formula, space group, case, method, remark, result, experiment
zinc silicon nitride, P3m1, +0.75% equibiaxial strain in (0001), DFT-PBE, -, volume 10.9 Å³/atom, -
As3Ga2In, P3m1, +1.6% equibiaxial strain in (10-10), PET-MAD-S 1.6+D3(BJ) (machine-learned potential), -, lowest optical phonon frequency at Γ (imaginary shown as negative) 47.17 cm⁻¹, -
zinc telluride, -, -, GW (G0W0 from PBE), -, calculated lowest direct bandgap 1.990 eV, band gap = 2.3 eV (300 K)
CsNa2CuSe2, P4mm, -, DFT-PBEsol, -, crystal density 3.651 g cm⁻³; mean NN distance 2.681 Å; length of lattice vector a 5.036 Å; c lattice constant 7.181 Å; average distance from the Se site to its first coordination shell 2.675 Å, -
Ni3O8Pb2Zr2, I4/mmm, -, DFT-PBEsol, -, volume 13.8 Å³/atom, -
SnO, -, "sheet, +3% uniaxial strain along a shortest lattice vector, other dimensions held", DFT-r2SCAN, -, conduction band minimum below the vacuum level 2.30 eV, -
wurtzite aluminum phosphide, -, -, DFT-HSE06, -, calculated energy band gap 2.75 eV, "AlP (adamantine, F-43m): band gap = 2.41 eV (300 K)"
SnZn3O4, P3m1, -, DFT-PBEsol, -, volume 13.2 Å³/atom, -
carbon, -, "sheet, -1% in-plane uniaxial strain perpendicular to the shortest lattice vector", GFN1-xTB (tight binding), -, lowest optical phonon frequency at Γ (imaginary shown as negative) 763.3 cm⁻¹, -
IrO4Rh, Cmmm, at p = 4 GPa, PET-OMAD-S (machine-learned potential), -, lowest optical phonon frequency at Γ (imaginary shown as negative) 115.3 cm⁻¹, -
NiO4Y2, I4/mmm, -, DFT-PBE, -, calculated energy band gap 0.00 eV, -
MnP-type platinum monogermanide, -, -, DFT-r2SCAN, -, DOS near EF (about ±0.2 eV) 0.237 states/eV per atom, -
NbO8TaY2, C2, uniaxial strain ε = -0.75% along [001], DFT-HSE06, -, calculated energy band gap 5.24 eV, -
arsenic triselenide, -, "sheet, +1.2% in-plane uniaxial strain perpendicular to the shortest lattice vector", DFT-r2SCAN, -, conduction band minimum below the vacuum level 4.52 eV, -
Bi2GeTe4, -, "sheet, +0.5% in-plane uniaxial strain perpendicular to the shortest lattice vector", DFT-PBE, -, mean NN distance 3.041 Å; distance between the outermost atomic planes 11.33 Å; distance from germanium to the closest atom in its first coordination shell 2.861 Å; first-shell Ge bond distance (max.) 2.869 Å; in-plane lateral strain -0.140 %, -
CsLaTe6Ti2, P-6m2, -, SevenNet-l3i5 (machine-learned potential), without LO-TO splitting, top zone-centre optical mode 233 cm⁻¹, -